First-principles data

| compound | symmetry | case | lab value | method | remark | computed band gap [eV] |
|---|---|---|---|---|---|---|
| Zr2FeIn3 | P63/mmc, #194 | cell parameters taken from Zr2FeAl3 | - | SOGGA11 | - | 0.00 |
| CuV2O6 | P-1 | -2.4% biaxial strain in the (001) plane, other dimensions held | - | PBEsol | - | 0.48 |
| RuPdNi2B2 | Fmm2, #42 | - | - | HSE06 | - | 0.00 |
| Nb6MnMg | Pm-3, #200 | cell parameters taken from Nb6MnAl | - | HSE06 | - | 0.00 |
| CaYAu2Sn2 | P-3m1, #164 | - | - | r2SCAN+D3(BJ) | - | 0.00 |
| As2Sb2Se3Te3 | Pm, #6 | - | - | r2SCAN+rVV10 | - | 0.00 |
| Bi2SbGaS6 | R3m, #160 | - | - | HSE06+D3(BJ) | - | 0.93 |
| MoPt2Se5Te | Cm, #8 | ε_[010] = -0.75%, uniaxial | - | HSE06 | - | 0.51 |
| Mg3Y2Co2 | Cmmm, #65 | [100]–[010] shear strain: +3.6% | - | BEEF-vdW | - | 0.00 |
| LiCa2RuO6 | I4/m | - | - | PBEsol | - | 0.00 |
| CsRb2Ag3As2 | R-3m, #166 | (0001) plane strained biaxially by -4.5% | - | PBEsol | - | 0.84 |
| calcium fluoride | Fm-3m, #225 | ε_[111] = +0.5%, uniaxial | unstrained CaF2 (Fm-3m): band gap 12.5 eV | DD-r2SCANH | - | 12.69 |
| LaCdAg3Si2 | Amm2, #38 | cell parameters taken from LaCuAg3Si2 | - | r2SCAN | - | 0.00 |
| Ba2SeH2 | I4/mmm | +1.6% uniaxial strain along [100], other dimensions held | - | SCAN | - | 2.35 |
| Ti3Pt2NiSi3 | P3m1, #156 | ε_[11-20] = +2%, uniaxial | - | HSE06 | - | 1.29 |
| ZrSnPtS6 | P3m1, #156 | (0001) plane strained biaxially by +0.5% | - | ωB97X | - | 5.82 |
| CuAl2-type diiron boride | - | - | band gap 0 eV (a metal, no gap) | LAK | - | 0.00 |
| C6H7NO3 | P21/m, #11 | pressure: 3 GPa | - | HSE06+D3(BJ) | - | 3.94 |
| C6H6N2O5 | P21/c, #14 | - | - | DD-r2SCANH | - | 6.43 |
| CrCo | Pnma, #62 | pressure: 10 GPa | - | r2SCAN | - | 0.00 |
| TiNbN2 | P4/mmm, #123 | (001) plane strained biaxially by +0.8% | - | r2SCAN | - | 0.00 |
| Zn4TeSSe2 | P1, #1 | - | - | HSE06 | - | 1.86 |
| Rb2VF4 | I4/mmm, #139 | ferromagnetic alignment | - | HSE06 | - | 2.84 |
| CsKZn2Sb2 | P-3m1, #164 | - | - | HSE06 | - | 1.17 |
| Ga4C2SSe | I-4, #82 | cell parameters taken from Al4C2SSe | - | r2SCAN | - | 1.72 |
| Ti4N5 | I4/m, #87 | [110]–[001] shear strain: +5.4% | - | r2SCAN | - | 0.00 |
| Na2FeRuO6 | R-3, #148 | - | - | HSE06 | doubtful | 0.00 |
| Mo2WCo5Ni4 | Pmm2, #25 | pressure: 2 GPa | - | TM | - | 0.00 |
| As2SbTe3 | P-3m1, #164 | - | - | LDA (VWN) | - | 0.00 |
| HfZrS3Se | Pm, #6 | - | - | vdW-DF2 | - | 0.99 |
| GaBiS2 | C2/c, #15 | - | - | HSE06 | - | 0.00 |
| Fe7Pt | Cmmm, #65 | - | - | WC | - | 0.00 |